Computed values

We ran DFT-r2SCAN on Nb$_{3}$Sr$_{4}$O$_{10}$ in I4/mmm and found that its least plasma energy over polarisations is 1.42 eV, its ratio of the second-greatest to the greatest of the three principal plasma energies is 1, its share of sunlight that a flat surface absorbs is 42 %, its transmittance of daylight through a film 10 nm thick is 94 %, its plasmonic quality −ε1/ε2 at 633 nm is 2.13 and its reflectance at 633 nm is 70 %.
We ran DFT-r2SCAN on InPtSr in Pnma (wavelength: 827, thickness: 10) and found that its least plasma energy over polarisations is 3.42 eV, its ratio of the second-greatest to the greatest of the three principal plasma energies is 0.74, its reflectance at 827 nm is 62 %, its plasmonic quality −ε1/ε2 at 827 nm is 0.56, its lightness L* is 72 and its redness a* is 8.
We ran DFT-r2SCAN on Cu$_{3}$Pt$_{2}$Tb in P6/mmm (wavelength: 1240, thickness: 200) and found that its least plasma energy over polarisations is 3.99 eV, its ratio of the second-greatest to the greatest of the three principal plasma energies is 0.71, its reflectance at 1240 nm is 83 %, its plasmonic quality −ε1/ε2 at 1240 nm is 1.41, its lightness L* is 82 and its redness a* is 0.00.
We ran DFT-r2SCAN on Mo$_{3}$Ti$_{5}$ in C2/m (wavelength: 555, thickness: 200) and found that its least plasma energy over polarisations is 2.31 eV, its ratio of the second-greatest to the greatest of the three principal plasma energies is 0.56, its reflectance at 555 nm is 56 %, its plasmonic quality −ε1/ε2 at 555 nm is 0.00, its lightness L* is 79.5 and its redness a* is 1.
We ran DFT-r2SCAN on IrSr$_{3}$ in Cmcm (wavelength: 800, thickness: 10) and found that its least plasma energy over polarisations is 2.05 eV, its ratio of the second-greatest to the greatest of the three principal plasma energies is 0.89, its reflectance at 800 nm is 49 %, its plasmonic quality −ε1/ε2 at 800 nm is 0.00, its lightness L* is 75 and its redness a* is 0.00.
When ZnZr in Pm$\bar{3}$m (wavelength: 633, thickness: 10) is calculated with DFT-r2SCAN, the least plasma energy over polarisations is 2.04 eV, the ratio of the second-greatest to the greatest of the three principal plasma energies is 1, the reflectance at 633 nm is 57 %, the plasmonic quality −ε1/ε2 at 633 nm is 0.00, the lightness L* is 80 and the redness a* is -3.
We ran r2SCAN+rVV10 on CsLa3Te4 in P63/mmc and found that its least plasma energy over polarisations is 0.81 eV, its ratio of the second-greatest to the greatest of the three principal plasma energies is 1, its share of sunlight that a flat surface absorbs is 68 % and its plasmonic quality −ε1/ε2 at 300 nm is 0.00.
We ran r2SCAN+rVV10 on Ru$_{2}$LaGe$_{2}$ in I4/mmm (wavelength: 633, thickness: 10) and found that its least plasma energy over polarisations is 3.23 eV, its ratio of the second-greatest to the greatest of the three principal plasma energies is 0.60, its reflectance at 633 nm is 49 %, its plasmonic quality −ε1/ε2 at 633 nm is 0.00, its lightness L* is 73 and its redness a* is 4.
When CaMg4Zn in Pmma (wavelength: 300, thickness: 10) is calculated with DFT-PBEsol, the least plasma energy over polarisations is 3.86 eV, the ratio of the second-greatest to the greatest of the three principal plasma energies is 0.88, the reflectance at 300 nm is 69 %, the plasmonic quality −ε1/ε2 at 300 nm is 1.77, the lightness L* is 93 and the redness a* is -1.
When ZnCo$_{2}$Si in P4/mmm (wavelength: 555, thickness: 200) is calculated with DFT-PBEsol, the least plasma energy over polarisations is 4.22 eV, the ratio of the second-greatest to the greatest of the three principal plasma energies is 0.85, the reflectance at 555 nm is 50 %, the plasmonic quality −ε1/ε2 at 555 nm is 0.02, the lightness L* is 77 and the redness a* is -1.
When Ru$_{2}$Ba$_{3}$O$_{7}$ in I4/mmm is calculated with DFT-r2SCAN, the least plasma energy over polarisations is 0.18 eV, the ratio of the second-greatest to the greatest of the three principal plasma energies is 1, the share of sunlight that a flat surface absorbs is 67 %, the transmittance of daylight through a film 10 nm thick is 86 %, the plasmonic quality −ε1/ε2 at 633 nm is 0.00 and the reflectance at 633 nm is 11 %.
We ran DFT-PBEsol on Y2Co2Zn in Immm (wavelength: 555, thickness: 200) and found that its least plasma energy over polarisations is 2.55 eV, its ratio of the second-greatest to the greatest of the three principal plasma energies is 0.99, its reflectance at 555 nm is 58 %, its plasmonic quality −ε1/ε2 at 555 nm is 0.13, its lightness L* is 81 and its redness a* is 1.
We ran r2SCAN+rVV10 on UCu$_{3}$K$_{2}$S$_{5}$ in Cmcm and found that its least plasma energy over polarisations is 0.05 eV, its ratio of the second-greatest to the greatest of the three principal plasma energies is 0.04, its share of sunlight that a flat surface absorbs is 77 %, its transmittance of daylight through a film 10 nm thick is 64 %, its plasmonic quality −ε1/ε2 at 633 nm is 0.00 and its reflectance at 633 nm is 25 %.
We ran DFT-r2SCAN on WTa$_{3}$Se$_{2}$S$_{6}$ in Imm2 and found that its least plasma energy over polarisations is 0.44 eV, its ratio of the second-greatest to the greatest of the three principal plasma energies is 0.88, its share of sunlight that a flat surface absorbs is 69 %, its transmittance of daylight through a film 10 nm thick is 62 %, its plasmonic quality −ε1/ε2 at 633 nm is 0.00 and its reflectance at 633 nm is 25 %.
When ZnSc$_{4}$ in C2/m (wavelength: 633, thickness: 10) is calculated with DFT-r2SCAN, the least plasma energy over polarisations is 1.06 eV, the ratio of the second-greatest to the greatest of the three principal plasma energies is 0.71, the reflectance at 633 nm is 55 %, the plasmonic quality −ε1/ε2 at 633 nm is 0.15, the lightness L* is 78 and the redness a* is 2.
When AlCuSm in P$\bar{6}$2m (wavelength: 555, thickness: 10) is calculated with DFT-PBEsol, the least plasma energy over polarisations is 2.33 eV, the ratio of the second-greatest to the greatest of the three principal plasma energies is 0.66, the reflectance at 555 nm is 57 %, the plasmonic quality −ε1/ε2 at 555 nm is 0.17, the lightness L* is 80 and the redness a* is 0.00.